[r2SCAN with HSE06 band edges] ferroelectric strontium bismuth tantalate, arsenic-for-oxygen substitution (As(O)), on the 8b site with 1 Ta neighbours at a mean 1.89 Å (remark: this method missed its lab check on levels): zero-phonon energy for hole capture at a centre of charge -1 = 2.25 eV, E_rel (h⁺ capture at q = -1) = 0.67 eV, average phonon energy for hole capture in charge state -1 = 46 meV, S (Huang–Rhys, lower bound) for h⁺ capture at q = -1 = 14.4, classical barrier ΔEb for non-radiative hole capture in the -1 charge state = 0.94 eV, emission linewidth at room temperature for hole capture by the -1 charge state = 0.49 eV
[r2SCAN with HSE06 band edges] rhombohedral perovskite lanthanum aluminate, argon at an interstitial site (Ar(i)) (remark: the carriers may be the host's own; a lower state may be missing): zero-phonon energy for hole capture at a centre of charge +1 = 2.74 eV, E_rel (h⁺ capture at q = +1) = 2.24 eV, classical barrier ΔEb for non-radiative hole capture in the +1 charge state = 0.03 eV
[r2SCAN with HSE06 band edges] Ga7AlAs8 (space group F-43m), interstitial Mn, an ordered alloy (remark: a lower state may be missing): zero-phonon energy for hole capture at a centre of charge +1 = 0.94 eV, E_rel (h⁺ capture at q = +1) = 0.51 eV, emission linewidth at room temperature for hole capture by the +1 charge state = 0.39 eV
[HSE06] magnesium aluminate spinel (space group Fd-3m, no. 227), tantalum-for-magnesium substitution (Ta(Mg)): zero-phonon energy for hole capture at a centre of charge +2 = 3.79 eV, E_rel (h⁺ capture at q = +2) = 1.36 eV, average phonon energy for hole capture in charge state +2 = 94 meV, S (Huang–Rhys, lower bound) for h⁺ capture at q = +2 = 14.5, classical barrier ΔEb for non-radiative hole capture in the +2 charge state = 1.09 eV, vertical emission energy for radiative hole capture by the +2 state = 2.43 eV